## PbSnS2 [C2/m], (010) surface, 8.2 Å film
MACE-MPA-0 (machine-learned potential) results
remark: doubtful: the cells may differ in a second way, such as a distortion that only some of them made, so their differences needn't come from the stated change
surface energy: 0.13 J/m2

## Au2Al [Cmc21], (010) surface, 4.4 Å film
r²SCAN results
work function φ: 4.61 eV

## rhombohedral Sr2SbBr [R-3m], neutral Br monovacancy, 28-atom supercell
GGA-PBEsol results
largest single-site spin moment (m_max): 0.016 Bohr magnetons

## monoclinic Sc2Te3 (scandium(III) telluride) [C2/c]
N12 results
N(E) within ~0.2 eV of E_F: 0.055 states/eV per atom